## amorphous Al2O3 with a surface OH density of 7.2 nm⁻², surface Al atom (bonded to 3 O, and to C of the adsorbate; 0.8 Å below the adsorbate-free surface's top heavy atom) beside intact adsorbed CF2, coverage 0.90 per nm²
HSE06 ΔSCF on r2SCAN+rVV10 geometries results
remark: its lab check passed, but had no case like this; one small patch, and a learned potential made the glass; the surface is metastable, as it has a lower form; at best metastable, as a reacted form is lower; a bond of the surface opens
Al 2p3/2 BE shift from the substrate signal: -0.36 eV